Calculated properties

PBE0-D3(BJ)//ωB97X-D3(BJ) predicts that the gas-phase ion-pair dissociation e⁻ + Co(O)H → CoO⁺ + H⁻ + e⁻ (remark: not checked against measurements) has a thermodynamic threshold (T = 0 K) of 10.47 eV.
B2GP-PLYP-D3(BJ)//ωB97X-D3(BJ) gives the gas-phase dissociative ionization e⁻ + ZnEtBr → ZnBr⁺ + C2H5 + 2 e⁻ (remark: not checked against measurements) a thermodynamic threshold (T = 0 K) of 11.50 eV.
r2SCAN-D4//ωB97X-D3(BJ) predicts that the dissociative attachment process e + GaH$_{3}$(PH$_{3}$) → H + GaH$_{2}$(PH$_{3}$)⁻ in the gas phase (remark: not checked against measurements) has a thermodynamic threshold (T = 0 K) of 2.34 eV.
PBE0-D3(BJ)//ωB97X-D3(BJ) predicts that the dissociative attachment process e + SF$_{2}$ → F + SF⁻ in the gas phase (remark: not checked against measurements) has a thermodynamic threshold (T = 0 K) of 1.61 eV.
PBE0-D3(BJ)//ωB97X-D3(BJ) gives the CoF$_{3}$ + F⁺ + 2e⁻ channel in the electron ionization of gas-phase CoF$_{4}$ (remark: not checked against measurements) a thermodynamic threshold (T = 0 K) of 19.14 eV.
CCSD(T)//ωB97X-D3(BJ) predicts that the gas-phase ion-pair formation e⁻ + AuCl(PH3) → AuCl⁻ + PH3⁺ + e⁻ (remark: not checked against measurements) has a thermodynamic threshold (T = 0 K) of 10.06 eV.
ωB97M-V//ωB97X-D3(BJ) predicts that the gas-phase dissociative electron attachment e⁻ + Si(OMe)3(OAc) → Si(OMe)3⁻ + OAc (remark: not checked against measurements) has a thermodynamic threshold (T = 0 K) of 4.02 eV.
ωB97M-V//ωB97X-D3(BJ) predicts that the gas-phase dissociative electron attachment e⁻ + ReO3Me → ReO3 + CH3⁻ (remark: not checked against measurements) has a thermodynamic threshold (T = 0 K) of 3.39 eV.
B2GP-PLYP-D3(BJ)//ωB97X-D3(BJ) predicts that the gas-phase dissociative electron attachment e⁻ + Mo(SiMe3)F5 → MoF5 + SiMe3⁻ (remark: not checked against measurements; the neutral has a lower form) has a thermodynamic threshold (T = 0 K) of 0.77 eV.
B2GP-PLYP-D3(BJ)//ωB97X-D3(BJ) gives the gas-phase dissociative ionization e⁻ + BMe(NH3) → BMe⁺ + NH3 + 2 e⁻ (remark: not checked against measurements) a thermodynamic threshold (T = 0 K) of 8.94 eV.
B2GP-PLYP-D3(BJ)//ωB97X-D3(BJ) predicts that the gas-phase dissociative electron attachment e⁻ + AlMe3(NHMe2) → AlMe2(NHMe2) + CH3⁻ (remark: not checked against measurements) has a thermodynamic threshold (T = 0 K) of 3.67 eV.
B2GP-PLYP-D3(BJ)//ωB97X-D3(BJ) gives the dissociative attachment process e + GeH$_{2}$Br → Br + GeH$_{2}$⁻ in the gas phase (remark: not checked against measurements) a thermodynamic threshold (T = 0 K) of 1.46 eV.
CCSD(T)//ωB97X-D3(BJ) gives the GaCl$_{2}$ + H⁺ + 2e⁻ channel in the electron ionization of gas-phase GaHCl$_{2}$ (remark: not checked against measurements) a thermodynamic threshold (T = 0 K) of 16.93 eV.
PBE0-D3(BJ)//ωB97X-D3(BJ) gives the gas-phase dissociative electron attachment e⁻ + Pt(CO)2(SMe2) → Pt(CO)2⁻ + Me2S (remark: not checked against measurements) a thermodynamic threshold (T = 0 K) of -0.22 eV.
CCSD(T)//ωB97X-D3(BJ) predicts that the gas-phase dissociative electron attachment e⁻ + InH(NMe2) → InH⁻ + NMe2 (remark: not checked against measurements) has a thermodynamic threshold (T = 0 K) of 0.81 eV.
B2GP-PLYP-D3(BJ)//ωB97X-D3(BJ) gives the gas-phase dissociative electron attachment e⁻ + Se(SiMe3)Cl → Se(SiMe3)⁻ + Cl (remark: not checked against measurements) a thermodynamic threshold (T = 0 K) of 0.16 eV.